Simulation summary

formula; case; method; remark; log10(k/s⁻¹) for barrier crossing from the adsorbed state at 25 °C; log10(k/s⁻¹) for barrier crossing from the adsorbed state at 250 °C; log10(k/s⁻¹) for barrier crossing from the adsorbed state at 600 °C
Si(111), with one H on each top Si atom; etch step (*Si)SiH3 + HF(g) + H2O(g) → *SiH + H2O(g) + SiH3F(g) (HF breaking the last Si-Si back bond, with H2O as the proton's relay), 1.15 nm² cell; transition-state theory on HSE06-D3(BJ)//r²SCAN+rVV10; r2SCAN+rVV10 missed its lab check on barriers; -13.7; -4.0; 1.1